Crystal, Symmetry, Functional, Result
Fe2CoNiN, P4/mmm, DFT-r2SCAN, electron occupation of the 3d subshell per iron atom 6.6; centre of gravity of the occupied Fe 3d states with respect to the Fermi energy -3.21 eV; electron occupation of the 3d subshell per cobalt atom 7.7; centre of gravity of the occupied Co 3d states with respect to the Fermi energy -2.69 eV; electron occupation of the 3d subshell per nickel atom 8.7; centre of gravity of the occupied Ni 3d states with respect to the Fermi energy -2.26 eV
tetragonal CuIrZr4, P4/mmm, DFT-r2SCAN, electron occupation of the 4d subshell per zirconium atom 3.1; centre of gravity of the occupied Zr 4d states with respect to the Fermi energy -1.80 eV; electron occupation of the 5d subshell per iridium atom 8.0; centre of gravity of the occupied Ir 5d states with respect to the Fermi energy -3.32 eV; electron occupation of the 3d subshell per copper atom 9.7; centre of gravity of the occupied Cu 3d states with respect to the Fermi energy -3.32 eV
rhombohedral Mn12YC6, R-3m, DFT-r2SCAN, electron occupation of the 4d subshell per yttrium atom 2.1; centre of gravity of the occupied Y 4d states with respect to the Fermi energy -2.78 eV; electron occupation of the 3d subshell per manganese atom 5.7; centre of gravity of the occupied Mn 3d states with respect to the Fermi energy -2.55 eV; electron occupation of the 2p subshell per carbon atom 3.5; centre of gravity of the occupied C 2p states with respect to the Fermi energy -5.06 eV
trigonal Zn2Pt2MgLa, P-3m1, DFT-r2SCAN, electron occupation of the 3d subshell per zinc atom 10; centre of gravity of the occupied Zn 3d states with respect to the Fermi energy -7.47 eV
cubic Cu7Mg, Fm-3m, DFT-r2SCAN, electron occupation of the 3d subshell per copper atom 9.8; centre of gravity of the occupied Cu 3d states with respect to the Fermi energy -3.11 eV
orthorhombic InLaBa2O5, Cmc2_1, DFT-r2SCAN, electron occupation of the 5s subshell per indium atom 0.6; VBM-referenced center of mass of the occupied In 5s partial DOS -4.40 eV; electron occupation of the 5p subshell per indium atom 0.8; VBM-referenced center of mass of the occupied In 5p partial DOS -2.44 eV; electron occupation of the 2p subshell per oxygen atom 5.1; VBM-referenced center of mass of the occupied O 2p partial DOS -1.17 eV
Y4NiSn8, Pmm2, DFT-r2SCAN, electron occupation of the 4d subshell per yttrium atom 2.2; centre of gravity of the occupied Y 4d states with respect to the Fermi energy -2.17 eV; electron occupation of the 3d subshell per nickel atom 8.9; centre of gravity of the occupied Ni 3d states with respect to the Fermi energy -2.16 eV; electron occupation of the 5s subshell per tin atom 1.4; centre of gravity of the occupied Sn 5s states with respect to the Fermi energy -7.40 eV
CrRh3Ga2, Cmmm, DFT-r2SCAN, electron occupation of the 3d subshell per chromium atom 4.8; centre of gravity of the occupied Cr 3d states with respect to the Fermi energy -2.05 eV; electron occupation of the 4d subshell per rhodium atom 8.4; centre of gravity of the occupied Rh 4d states with respect to the Fermi energy -2.95 eV; electron occupation of the 4s subshell per gallium atom 1.0; centre of gravity of the occupied Ga 4s states with respect to the Fermi energy -7.81 eV
tetragonal Sn4As2P, I-42m, r2SCAN+rVV10, electron occupation of the 5s subshell per tin atom 1.6; centre of gravity of the occupied Sn 5s states with respect to the Fermi energy -6.73 eV; electron occupation of the 5p subshell per tin atom 2.2; centre of gravity of the occupied Sn 5p states with respect to the Fermi energy -3.68 eV; electron occupation of the 4s subshell per arsenic atom 1.6; centre of gravity of the occupied As 4s states with respect to the Fermi energy -11.08 eV
monoclinic Sc6AsN2S3, C2/m, DFT-r2SCAN, electron occupation of the 3d subshell per scandium atom 1.7; centre of gravity of the occupied Sc 3d states with respect to the Fermi energy -3.34 eV; electron occupation of the 4s subshell per arsenic atom 1.5; centre of gravity of the occupied As 4s states with respect to the Fermi energy -11.66 eV; electron occupation of the 4p subshell per arsenic atom 4.0; centre of gravity of the occupied As 4p states with respect to the Fermi energy -3.37 eV
half-Heusler BiPdSc, -, DFT-r2SCAN, electron occupation of the 6p subshell per bismuth atom 3.8; VBM-referenced center of mass of the occupied Bi 6p partial DOS -3.38 eV
monoclinic PaCr2Li3Te6, C2/m, r2SCAN+rVV10, electron occupation of the 3d subshell per chromium atom 4.8; centre of gravity of the occupied Cr 3d states with respect to the Fermi energy -2.26 eV; electron occupation of the 6d subshell per protactinium atom 2.7; electron occupation of the 5f subshell per protactinium atom 1.9; centre of gravity of the occupied Pa 5f states with respect to the Fermi energy -1.23 eV; electron occupation of the 5s subshell per tellurium atom 1.7
tetragonal AlBeNa4Si4O12Cl, I-4, DFT-r2SCAN, electron occupation of the 3p subshell per chlorine atom 5.8; VBM-referenced center of mass of the occupied Cl 3p partial DOS -0.66 eV
Zr2Ti4Au3N3, C2/c, DFT-r2SCAN, electron occupation of the 4d subshell per zirconium atom 2.8; centre of gravity of the occupied Zr 4d states with respect to the Fermi energy -2.83 eV; electron occupation of the 3d subshell per titanium atom 2.7; centre of gravity of the occupied Ti 3d states with respect to the Fermi energy -2.53 eV; electron occupation of the 5d subshell per gold atom 9.6; centre of gravity of the occupied Au 5d states with respect to the Fermi energy -4.99 eV
rhombohedral TiHf3Sc3N8, R-3m, DFT-r2SCAN, electron occupation of the 2p subshell per nitrogen atom 4.2; centre of gravity of the occupied N 2p states with respect to the Fermi energy -3.92 eV
orthorhombic InFeMgO4, Imma, r2SCAN+U, electron occupation of the 3d subshell per iron atom 5.7; VBM-referenced center of mass of the occupied Fe 3d partial DOS -5.25 eV; electron occupation of the 5s subshell per indium atom 0.5; VBM-referenced center of mass of the occupied In 5s partial DOS -4.79 eV; electron occupation of the 5p subshell per indium atom 0.7; VBM-referenced center of mass of the occupied In 5p partial DOS -3.27 eV
rhombohedral AlBa, R-3m, r2SCAN+rVV10, electron occupation of the 5p subshell per barium atom 6.0; centre of gravity of the occupied Ba 5p states with respect to the Fermi energy -14.26 eV; electron occupation of the 3p subshell per aluminum atom 2.8; centre of gravity of the occupied Al 3p states with respect to the Fermi energy -1.77 eV
monoclinic AuAgRhLa2, P2_1/m, DFT-r2SCAN, electron occupation of the 4d subshell per silver atom 9.8; centre of gravity of the occupied Ag 4d states with respect to the Fermi energy -4.76 eV; electron occupation of the 5d subshell per gold atom 9.6; centre of gravity of the occupied Au 5d states with respect to the Fermi energy -4.88 eV
LaCu2Sb2, Cmcm, DFT-r2SCAN, electron occupation of the 5d subshell per lanthanum atom 2.3; centre of gravity of the occupied La 5d states with respect to the Fermi energy -2.66 eV; electron occupation of the 4f subshell per lanthanum atom 0.2; centre of gravity of the occupied La 4f states with respect to the Fermi energy -1.73 eV; electron occupation of the 3d subshell per copper atom 9.8; centre of gravity of the occupied Cu 3d states with respect to the Fermi energy -3.02 eV
orthorhombic pentacopper silicide, Cmmm, DFT-r2SCAN, electron occupation of the 3d subshell per copper atom 9.7; centre of gravity of the occupied Cu 3d states with respect to the Fermi energy -3.42 eV; electron occupation of the 3p subshell per silicon atom 3.4; centre of gravity of the occupied Si 3p states with respect to the Fermi energy -4.59 eV
monoclinic Ga2ScLa2, C2/m, DFT-r2SCAN, electron occupation of the 5d subshell per lanthanum atom 2.1; centre of gravity of the occupied La 5d states with respect to the Fermi energy -1.22 eV; electron occupation of the 4f subshell per lanthanum atom 0.1; centre of gravity of the occupied La 4f states with respect to the Fermi energy -0.78 eV; electron occupation of the 3d subshell per scandium atom 1.6; centre of gravity of the occupied Sc 3d states with respect to the Fermi energy -1.02 eV
tetragonal FeMn3La2Si4, P-4m2, DFT-r2SCAN, electron occupation of the 5d subshell per lanthanum atom 2.4; centre of gravity of the occupied La 5d states with respect to the Fermi energy -2.79 eV; electron occupation of the 4f subshell per lanthanum atom 0.2; centre of gravity of the occupied La 4f states with respect to the Fermi energy -1.98 eV; electron occupation of the 3d subshell per manganese atom 5.6; centre of gravity of the occupied Mn 3d states with respect to the Fermi energy -3.27 eV
olivine InLiGeO4, -, DFT-r2SCAN, electron occupation of the 4p subshell per germanium atom 1.0; VBM-referenced center of mass of the occupied Ge 4p partial DOS -3.50 eV; electron occupation of the 2p subshell per oxygen atom 5.0; VBM-referenced center of mass of the occupied O 2p partial DOS -1.96 eV
rhombohedral IrTi3S6, R-3, DFT-r2SCAN, electron occupation of the 3d subshell per titanium atom 2.8; centre of gravity of the occupied Ti 3d states with respect to the Fermi energy -3.22 eV; electron occupation of the 5d subshell per iridium atom 7.6; centre of gravity of the occupied Ir 5d states with respect to the Fermi energy -3.74 eV; electron occupation of the 3p subshell per sulfur atom 4.5; centre of gravity of the occupied S 3p states with respect to the Fermi energy -4.39 eV